First-principles data

B1 Ca1 F5 in C2/c was studied in r2SCAN, of the electrons alone, at long wavelengths, where its birefringence equals 0.038 and its refractive index equals 1.344.
Au1 Na1 Te1 in Pmma was studied in r2SCAN, of the electrons alone, at long wavelengths, where its birefringence equals 1.160.
Within r2SCAN, of the electrons alone, at long wavelengths, K2 Ni1 S2 in Immm is found to have a birefringence of 0.846 and a refractive index of 2.263.
Within r2SCAN, of the electrons alone, at long wavelengths, Hg2GeTe4 in I-4 is found to have a birefringence of 0.078 and a refractive index of 3.640.
K2 Pd1 S2 in Immm was studied in r2SCAN, of the electrons alone, at long wavelengths, where its birefringence equals 0.928 and its refractive index equals 2.283.
Within r2SCAN, of the electrons alone, at long wavelengths, Br1 S1 Y1 in Pmmn is found to have a birefringence of 0.240 and a refractive index of 2.078.
germanium(IV) sulfide-II was studied in r2SCAN, of the electrons alone, at long wavelengths, where its birefringence equals 0.052 and its refractive index equals 2.350. Measurements on GeS2 (amorphous) find a refractive index of 2.2 (at 589 nm).
Br1 I1 Li2 in P4/nmm was studied in r2SCAN, of the electrons alone, where its birefringence equals 0.020 and its refractive index equals 1.876.
Within r2SCAN, of the electrons alone, at long wavelengths, Cl2 F1 Sb1 in P-1 is found to have a birefringence of 0.238 and a refractive index of 1.834.
Cd4 Cl6 O13 Te6 in P-1 was studied in r2SCAN, of the electrons alone, at long wavelengths, where its birefringence equals 0.242 and its refractive index equals 2.056.
tantalum dioxybromide in Cmcm was studied in r2SCAN, of the electrons alone, at long wavelengths, where its birefringence equals 0.277 and its refractive index equals 2.261.
copper silver selenide in Cmcm was studied in HSE06, of the electrons alone, at long wavelengths, where its birefringence equals 0.342 and its refractive index equals 2.840.
Within r2SCAN, of the electrons alone, at long wavelengths, S3 Sb1 Tl3 in R3m is found to have a birefringence of 0.230 and a refractive index of 3.021.
Within HSE06, of the electrons alone, at long wavelengths, zinc cyanamide in I-4m2 is found to have a birefringence of 0.570 and a refractive index of 1.814.
Within HSE06, of the electrons alone, at long wavelengths, calcium metaniobate in P-3 is found to have a birefringence of 0.353 and a refractive index of 1.968. Experimentally, CaNb2O6 (fersmite, Pbcn) has a refractive index of 2.1 (single crystal, middle principal value).
PbIBr in Pnma was studied in r2SCAN, of the electrons alone, where its birefringence equals 0.206 and its refractive index equals 2.539.